{"formula": "ZnGa2SiAs4", "sg": "I-42m", "case": "lithium at the zinc position (Li_{Zn})", "xc": "hybrid DFT (HSE06)", "transition level above valence band (0/-1) [eV]": 0.02, "transition level below conduction band (0/-1) [eV]": 1.66}
{"formula": "Mg2CdZnO4", "sg": "I-42m", "case": "Li on Mg's site", "xc": "r2SCAN with HSE06 band edges", "remark": "further charges may be stable", "transition level above valence band (0/-1) [eV]": 1.06, "transition level below conduction band (0/-1) [eV]": 1.93}
{"formula": "NiAs-type IrSb", "case": "(10-11) facet, terminated by half a layer of Ir, with Sb beneath", "xc": "DFT (r2SCAN)", "tensile surface stress averaged over directions [N/m]": 0.9}
{"formula": "B13C2", "sg": "R-3m", "case": "(0001) surface, ending in 3 B over C", "xc": "DFT (r2SCAN)", "tensile surface stress averaged over directions [N/m]": 1.7}
{"formula": "Ti2Mn2CoIrSi2", "sg": "P-4m2", "case": "(100) surface, ending in TiMnCoSi over TiMnIrSi and, on the other side, ending in TiMnIrSi over TiMnCoSi", "xc": "DFT (r2SCAN)", "mean surface energy [J/m²]": 2.70, "mean tensile surface stress averaged over directions [N/m]": 3.7}
{"formula": "CuInGeSe4", "sg": "I-4", "case": "antisite indium on the germanium sublattice (In_{Ge})", "xc": "r2SCAN+rVV10 with HSE06 band edges", "transition level above valence band (0/-1) [eV]": 0.07, "transition level below conduction band (0/-1) [eV]": 1.67}
{"formula": "Si2N2O", "sg": "Cmc21", "case": "phosphorus-hydrogen pair (P_{Si}–H_{i})", "xc": "hybrid DFT (HSE06)", "remark": "some electrons of P_Si–H_i(-4) may be the host's own; P_Si–H_i(-4) may not be converged; the host may rearrange around P_Si–H_i(-4); some electrons of P_Si(-3) may be the host's own", "binding energy (positive if they attract) (P_Si(-3) + H_i(-1) → P_Si–H_i(-4)) [eV]": -0.18}
{"formula": "Ca4PdO6", "sg": "R-3c", "case": "(11-20) facet, Ca2O2-terminated, with Ca beneath", "xc": "DFT (r2SCAN)", "outer atoms move out from slab middle (O) [Å]": -0.03, "outer atoms move out from slab middle (Ca) [Å]": -0.25}
{"formula": "Pt0.254Co0.746", "sg": "Fm-3m", "case": "statistically disordered mixed crystal", "xc": "DFT (r2SCAN)", "formation energy [eV per atom]": -0.03}
{"formula": "Ag2Ga2SeS3", "sg": "C2", "case": "fluorine at the selenium position (F_{Se})", "xc": "r2SCAN with HSE06 band edges", "transition level above valence band (+1/-1) [eV]": 1.56, "transition level below conduction band (+1/-1) [eV]": 0.47}
{"formula": "As2TeSe2", "sg": "C2/m", "case": "(201) surface, ending in Se over Se and AsTe", "xc": "r2SCAN+rVV10", "surface energy [J/m²]": 0.21}
{"formula": "La3SbN2", "sg": "Pmmn", "case": "(011) facet, Sb-terminated, with 2 La beneath, from the bulk band edges", "xc": "DFT (r2SCAN)", "ionization potential [eV]": 2.50}